The recoil ejection of Al from the surface of AlN(10-10) with every top-layer Al capped by one OH group and every top-layer N capped by one H (individual trajectory of aluminum recoiling perpendicularly outward from 3.09 Å below the slab's highest atom, initial kinetic energy 24.74 eV, 4 Al–N bonds to the surface, 0 K, 0.93 nm² cell) was studied in r2SCAN molecular dynamics, where its atomic-sphere magnetic moment of the Al at t = 33.95 fs equals 0.14 Bohr magnetons, its atomic-sphere magnetic moment of the Al at t = 40.93 fs equals 0.00 Bohr magnetons, its atomic-sphere magnetic moment of the Al at t = 48.95 fs equals 0.00 Bohr magnetons, its atomic-sphere magnetic moment of the Al at t = 57.21 fs equals 0.00 Bohr magnetons, its atomic-sphere magnetic moment of the Al at t = 68.11 fs equals 0.00 Bohr magnetons and its atomic-sphere magnetic moment of the Al at t = 81.44 fs equals 0.04 Bohr magnetons.